{"formula": "bare amorphous HfO2 surface", "case": "MoF6 adsorbed, 1.19 nm² cell, gas at 10 Pa", "xc": "transition-state theory on r²SCAN+rVV10", "remark": "a lower, reacted state exists; includes a rearrangement of the surface; one patch of a glass that a learned potential made", "log10 of the equilibrium fractional coverage by the intact molecule at 250 °C, ignoring reactions": 0.0}
{"formula": "TiN(100) (clean surface)", "case": "bis(acetylacetonato)dicarbonylruthenium adsorbed on a full inhibitor layer of aniline (bound by aniline → C6H6N* + ½ H2; 4.5 per nm²), 1.78 nm² cell, gas at 10 Pa", "xc": "transition-state theory on optB88-vdW//r²SCAN+rVV10", "remark": "not checked against measurements; with estimated vibrations", "log10 of the equilibrium fractional coverage by the intact molecule at 250 °C, ignoring reactions": -8.0}
{"formula": "amorphous MoO3 with 4.1 OH per nm² (a model of molybdenum's native oxide)", "case": "tricarbonyl(trimethylenemethane)ruthenium adsorbed on a full inhibitor layer of butanethiol (bound by BuSH + OH* → C4H9S* + H2O; 4.1 per nm²), 1.46 nm² cell, gas at 10 Pa", "xc": "transition-state theory on optB88-vdW//r²SCAN+rVV10", "remark": "not checked against measurements; one patch of a glass that a learned potential made; with estimated vibrations", "log10 of the equilibrium fractional coverage by the intact molecule at 250 °C, ignoring reactions": -5.0}
{"formula": "W (110), bare", "case": "HfCl4 adsorbed on a full inhibitor layer of benzoic acid (bound by PhCOOH → C7H5O2* + ½ H2; 2.0 per nm²), less one molecule per cell,, 1.48 nm² cell, gas at 10 Pa", "xc": "transition-state theory on rev-vdW-DF2//r²SCAN+rVV10", "remark": "not checked against measurements; with estimated vibrations", "log10 of the equilibrium fractional coverage by the intact molecule at 250 °C, ignoring reactions": 0.0}
{"formula": "Cu (111), bare", "case": "HfCl4 adsorbed on a full inhibitor layer of diethyl disulfide (bound by Et2S2 → 2 C2H5S*; 2.7 per nm²), 1.48 nm² cell, gas at 10 Pa", "xc": "transition-state theory on optB88-vdW//r²SCAN+rVV10", "remark": "not checked against measurements; with estimated vibrations", "log10 of the equilibrium fractional coverage by the intact molecule at 250 °C, ignoring reactions": -7.6}
{"formula": "β-Si3N4(0001) with Si-H and NH surface densities of 6.0 and 6.0 nm⁻²", "case": "tricarbonyl(trimethylenemethane)ruthenium adsorbed, 1.50 nm² cell, gas at 10 Pa", "xc": "transition-state theory on HSE06-D3(BJ)//r²SCAN+rVV10", "remark": "not checked against measurements", "log10 of the equilibrium fractional coverage by the intact molecule at 250 °C, ignoring reactions": -7.8}
{"formula": "Ru (0001), bare", "case": "bis(ethylcyclopentadienyl)ruthenium adsorbed on a full inhibitor layer of benzoic acid (bound by PhCOOH → C7H5O2* + ½ H2; 1.9 per nm²), less one molecule per cell,, 1.57 nm² cell, gas at 10 Pa", "xc": "transition-state theory on optB88-vdW//r²SCAN+rVV10", "remark": "not checked against measurements; the inhibitors move aside, over an unknown barrier; with estimated vibrations", "log10 of the equilibrium fractional coverage by the intact molecule at 250 °C, ignoring reactions": 0.0}
{"formula": "non-crystalline Al2O3 with 7.2 surface OH groups per square nanometer", "case": "H2O adsorbed on a full inhibitor layer of acetylacetone (enol) (bound by Hacac + OH* → C5H7O2* + H2O; 3.6 per nm²), 1.11 nm² cell, gas at 10 Pa", "xc": "transition-state theory on HSE06-D3(BJ)//r²SCAN+rVV10", "remark": "r2SCAN+rVV10 missed its lab check on layers' densities and losses; one patch of a glass that a learned potential made; the slab has a lower form", "log10 of the equilibrium fractional coverage by the intact molecule at 250 °C, ignoring reactions": -4.9}
{"formula": "non-crystalline SiO2 with 4.1 surface OH groups per square nanometer", "case": "MoCl5 adsorbed on a full inhibitor layer of octylphosphonic acid (bound by OctPO3H2 + OH* → PC8H18O3* + H2O; 4.1 per nm²), less one molecule per cell,, 1.45 nm² cell, gas at 10 Pa", "xc": "transition-state theory on r²SCAN+rVV10", "remark": "not checked against measurements; one patch of a glass that a learned potential made; the reference layer relaxed to a lower form; the slab has a lower form; with estimated vibrations", "log10 of the equilibrium fractional coverage by the intact molecule at 400 °C, ignoring reactions": -7.7}
{"formula": "(0001) surface of cobalt with all fcc hollow sites occupied by hydrogen atoms", "case": "Mo(CO)6 adsorbed, 0.84 nm² cell, gas at 10 Pa", "xc": "transition-state theory on rev-vdW-DF2//r²SCAN+rVV10", "remark": "not checked against measurements; another reaction may be faster", "log10 of the equilibrium fractional coverage by the intact molecule at 250 °C, ignoring reactions": -9.9}
{"formula": "clean WC(0001) (W-terminated)", "case": "tetrakis(ethylmethylamido)hafnium adsorbed, 0.88 nm² cell, gas at 10 Pa", "xc": "transition-state theory on rev-vdW-DF2//r²SCAN+rVV10", "remark": "not checked against measurements; a lower, reacted state exists; crowded by its periodic images", "log10 of the equilibrium fractional coverage by the intact molecule at 250 °C, ignoring reactions": 0.0}
{"formula": "amorphous Si2N2O with 1.7 NH2, 3.4 OH and 3.4 NH per nm²", "case": "bis(ethylcyclopentadienyl)ruthenium adsorbed on a full inhibitor layer of (dimethylamino)trimethylsilane (bound by SiMe3(NMe2) + H* → SiC3H9* + C2H7N; 2.5 per nm²), less one molecule per cell,, 1.18 nm² cell, gas at 10 Pa", "xc": "transition-state theory on r²SCAN+rVV10", "remark": "not checked against measurements; one patch of a glass that a learned potential made; the slab has a lower form; with estimated vibrations", "log10 of the equilibrium fractional coverage by the intact molecule at 250 °C, ignoring reactions": -7.7}